Calculated properties

tetragonal HfSnSe4 in P4/mmm, at 4 gigapascals
functional: DFT-PBE
density of states within about 0.2 eV of the Fermi level: 0.559 states/eV per atom